First-principles data

compound  space group  functional  result
Ba5Ac2Nb16O40  P2/m  DFT (r2SCAN)  volume 14 Å³/atom
Sb1 Se1 Th1  P4/nmm  DFT (r2SCAN)  phonon-limited resistivity at 300 K 21 μΩ cm
Hg1 K1 Li1 S2  P3m1  r2SCAN+rVV10  net moment 0.0 μB/atom
C1 Ca2  Pnma  hybrid DFT (HSE06)  calculated least direct gap 1.61 eV